Simulation summary

* triclinic BaPt₂O₄ (space group P-1), without spin polarization: r²SCAN theoretical density 9.71 g/cc, E_coh per atom 4.96 eV per atom, density of states at the Fermi level 0.46 per eV per atom
* monoclinic CoNi₃Pt₂ (space group P2/m): r²SCAN theoretical density 13.85 g/cc, energy above the lowest-energy combination of other phases 34 meV per atom, E_coh per atom 5.09 eV per atom, density of states at the Fermi level 0.82 per eV per atom
* tetragonal Li₂CdSiSe₄ (space group I-42m): r²SCAN theoretical density 4.09 g/cc, E_coh per atom 3.34 eV per atom
* cubic Ba₂ZnTeO₆ (space group Fm-3m): r²SCAN theoretical density 6.92 g/cc, energy above the lowest-energy combination of other phases -42 meV per atom, E_coh per atom 4.69 eV per atom
* BaCuO2 (space group P42/mmc): r2SCAN+U theoretical density 6.41 g/cc, energy above the lowest-energy combination of other phases 29 meV per atom
* triclinic BaNb₂O₆ (space group P-1): r²SCAN theoretical density 5.09 g/cc, energy above the lowest-energy combination of other phases 37 meV per atom, E_coh per atom 6.63 eV per atom; vs observed: BaNb2O6 (orthorhombic): density = 5.44 g/cm³ (298 K)
* orthorhombic ordered OsSn₀.₅Si₁.₅ (space group C222₁): r²SCAN theoretical density 10.23 g/cc, energy above the lowest-energy combination of other phases 206 meV per atom, E_coh per atom 5.75 eV per atom
* trigonal Zr₃GaC₂Bi (space group P3m1): r²SCAN theoretical density 7.70 g/cc, E_coh per atom 6.06 eV per atom, density of states at the Fermi level 0.262 per eV per atom
* monoclinic CsSc₃O₅ (space group C2/m): r2SCAN+rVV10 theoretical density 4.18 g/cc, energy above the lowest-energy combination of other phases 45 meV per atom, E_coh per atom 6.54 eV per atom
* Na2Sr4CuZn3AlSi5 (space group R3m): r2SCAN+rVV10 theoretical density 3.75 g/cc, E_coh per atom 3.31 eV per atom, density of states at the Fermi level 0.241 per eV per atom
* monoclinic ordered MgSiAs₁.₅P₀.₅ (space group C2): r²SCAN theoretical density 3.29 g/cc, energy above the lowest-energy combination of other phases 2 meV per atom, E_coh per atom 3.54 eV per atom
* Ca2GaNbO6 (space group P21/c): r²SCAN theoretical density 4.91 g/cc, energy above the lowest-energy combination of other phases -14 meV per atom, E_coh per atom 6.02 eV per atom
* rhombohedral Sc₂ZrN₂ (space group R-3m): r2SCAN+rVV10 theoretical density 4.84 g/cc, energy above the lowest-energy combination of other phases 67 meV per atom, E_coh per atom 6.54 eV per atom, density of states at the Fermi level 0.23 per eV per atom
* rhombohedral La₂CoGaO₆ (space group R-3): r2SCAN+U theoretical density 7.34 g/cc, energy above the lowest-energy combination of other phases -3 meV per atom
* monoclinic Mg₃N₂ (space group C2/m): r²SCAN theoretical density 2.71 g/cc, E_coh per atom 3.76 eV per atom; vs observed: Mg3N2 (Ia-3): cohesive energy = 442.96 kcal/mol, or 3.8417 eV per atom (enthalpy of atomisation at 298.15 K); Mg3N2 (body-centred cubic, Ia-3): density = 2.71 g/cm³
* trigonal ZnAl₆SiP₈ (space group P3m1): r²SCAN theoretical density 2.58 g/cc, energy above the lowest-energy combination of other phases 44 meV per atom, E_coh per atom 4.04 eV per atom